1. silicon, Ge–vacancy pair (V_{Si}–Ge_{Si}), charge +1, spin 1/2, about Cs symmetry, nucleus: Si with 3 Si at 2.34 to 2.37 Å, 3.86 Å from the atom with the most spin, mean of 2 alike: DD-PBE0 on HSE06 geometries (remark: sensitive to the k-mesh) Voronoi atomic spin population ρ 0.025 electrons